Calculated properties

We ran DFT (r2SCAN) on orthorhombic SnV5 [Cmmm] and found that its V_zz at the Sn nucleus is 9.55 ×10²¹ V/m² and its Sn quadrupolar asymmetry parameter η_Q is 0.79.
We ran hybrid DFT (HSE06) on Ag2AuIrCl8 [P-1] and found that its calculated minimum direct band gap is 1.00 eV, its calculated energy gap including spin-orbit interaction is 0.75 eV and its calculated smallest direct gap including spin–orbit coupling (SOC) is 0.88 eV.
When orthorhombic AsNb [Cmcm] is calculated with DFT (r2SCAN), the average Bader charge of Nb is 1.03 e and the average Bader charge of As is -1.03 e.
When CaCuO2 [P21/m] is calculated with hybrid DFT (HSE06), the calculated minimum direct band gap is 3.19 eV.
We ran DFT (r2SCAN) on AgPdF6 [Cc] and found that its hydrostatic pressure coefficient of the energy gap is -6.8 meV/GPa, its calculated V(dE_g/dV) is 0.29 eV, its calculated derivative of the smallest direct gap with respect to ln V is 0.19 eV, its volume scaling exponent of the magnetic moment is 0.03 and its K is 42.7 GPa.
We ran r²SCAN+U on triclinic CuMn5O24P6 [P1] and found that its Cu 3d electron count per atom (filled states) is 9.1, its VBM-referenced center of mass of the occupied Cu 3d partial DOS is -3.28 eV, its Mn 3d electron count per atom (filled states) is 4.9, its VBM-referenced center of mass of the occupied Mn 3d partial DOS is -3.86 eV, its P 3p electron count per atom (filled states) is 1.0 and its VBM-referenced center of mass of the occupied P 3p partial DOS is -5.89 eV.
We ran r²SCAN shifted to the HSE06 gap on trigonal F9GaSc2 [P-3m1] and found that its photon energy at which the direct absorption coefficient reaches 1 μm⁻¹ is 9.26 eV, its calculated absorption edge offset above E_g is 0.18 eV, its photon energy at which the direct absorption coefficient reaches 10 μm⁻¹ is 9.46 eV, its α at 589 nm (direct transitions only) is 0.00 per μm and its limiting efficiency of a 0.5-micrometre-thick solar cell based on the direct absorption spectrum is 0.0 %.
When BaAs2F8 [C2/m] is calculated with r²SCAN+rVV10, the electron effective mass is 1.80 m₀.
When tetragonal AlIn8La2 [P4/mmm] is calculated with DFT (r2SCAN), the absolute value of the nuclear quadrupole coupling constant of aluminum is 0.827 MHz and the highest ν_NQR(Al) is 0.248 MHz.
When ScAuSb2 [P4/nmm] is calculated with DFT (r2SCAN), the shear modulus is 20.3 GPa, the Young's modulus E is 56.1 GPa, the Poisson's ratio σ is 0.38, the density is 8.96 g/cm³, the K is 78.4 GPa and the A^U is 0.39.
When trigonal CdCl2H2O2Yb [P3m1] is calculated with r²SCAN+rVV10, the total DOS at the Fermi energy calculated with SOC is 0.61 per eV per atom.
When RbAgZrBr6 [P-31c] is calculated with r²SCAN+rVV10, the ΔE_hull is 54 meV atom⁻¹, the cohesive energy (E_coh) is 3.51 eV per atom and the density is 4.01 g/cm³.